Computed values

Compound; Method; Remark; Calculated optical band gap Eg from the Tauc plot [eV]; Optical constant n at 633 nm
amorphous Si62Al26Ca12 oxynitride with 17% N; r²SCAN with HSE06's shift; a learned potential made the glass; 5.81; 1.638